{"formula": "MgNiSi₂O₆", "sg": "C2/c", "case": "neutral oxygen vacancy (V_{O}), O-rich", "xc": "r2SCAN+U", "formation energy [eV]": 5.98}
{"formula": "Cs₂MgSiO₄", "sg": "Cmc2₁", "xc": "r2SCAN+U", "bulk modulus [GPa]": 35}